Calculated properties

- bare W(110) slab, surface W atom (bonded to 10 W, and to Al of the adsorbate; level with the adsorbate-free surface's top heavy atom; W-W 2.69 to 3.17 Å, W-adsorbate Al 3.14 Å) beside the adsorbed product of the step AlCl3 → AlCl2* + Cl*, adsorbed at a surface density of 0.88 × 10¹⁴ per cm²: PBEsol ΔSCF on r2SCAN+rVV10 geometries (remark: its lab check passed, but had no case like this; the product may have lower forms) W 4f7/2 core-level binding energy (CLBE, Fermi-level reference, aligned to one measured peak) 31.23 eV, tungsten 4f7/2 core-electron binding energy shift (ΔCEBE) from the same level in the substrate -0.16 eV